First-principles data

When the band of the Si-O stretch of OH bonded to Si (mixed with the motion of the slab's own bonds; 2 modes per cell) at the reacting site after the step Hf-O-H* + SiCl4 → Hf-O-SiCl3* + HCl (earlier: HfCl4 binds at O-H and loses Cl as HCl, then H2O replaces the grafted group's Cl with OH, releasing HCl (three times)) on alpha-cristobalite SiO2 (101) surface carrying 4.9 × 10¹⁴ single silanols/cm² (simulation cell of 1.6 nm²) is calculated with r2SCAN+rVV10 (remark: the product may have lower forms), the mean bond distance of the stretching bonds is 1.616 Å, the Cartesian force constant of the bonded pair projected onto the bond axis is 28.0 eV/Å² and the contribution of the assigned motion to the band is 61 %.

When the band of the symmetric C-H stretch of CH3 bonded to Si (3 modes per cell) at the reacting site after the step Si-H* + SiMe3(NMe2) → Si-SiMe3* + HNMe2 on H-passivated Si(110) surface with one H bonded to each top-layer Si (simulation cell of 1.3 nm²) is calculated with rev-vdW-DF2 (remark: the product may have lower forms), the mean bond distance of the stretching bonds is 1.103 Å.